SnZrS2Se2, ultrathin sheet, -1.2% biaxial strain in its plane; DFT-PBE; density of states within about 0.2 eV of the Fermi level: 0.153 states/eV per atom; energy relative to the unstrained cell: 2.953 meV/atom; mean in-plane stress, positive in tension: -0.946 N/m